[HSE06 at r2SCAN's lattice] 4H-carborundum in P6_3mc, B_C-F_i pair, 4H, q = +2, Cs symmetry: bond length r(B–F) in the defect centre = 1.389 Å